Calculated properties

Calculations on aqueous [GeF(H2O)2]⁺ (trigonal pyramidal, singlet) with B3LYP-D4/C-PCM with 12 explicit outer waters yield an average bond distance r(Ge–F) of 1.853 Å, a Ge–water bond distance (avg.) of 2.011 Å, a hydrogen-bond number N_HB (donor: solute, acceptor: outer waters) of 4 and a number of solute–outer water hydrogen bonds with the solute as acceptor of 1.